| formula | symmetry | functional | surface energy of the lowest termination of the easiest face [J/m²] | work function of the lowest termination of the easiest face [eV] |
|---|---|---|---|---|
| Zr6CO | R32, No. 155 | r²SCAN | 1.59 | 3.72 |
| CsPt2In3 intermetallic | P4/nmm, No. 129 | r²SCAN+rVV10 | 0.16 | 1.65 |